First-principles data

Crystal, Space group, Method, Shear modulus [GPa], Young's modulus [GPa]
ScAuGa, Pnma, DFT-r2SCAN, 52, 135
LuNiC2, "Amm2, no. 38", DFT-r2SCAN, 109, 272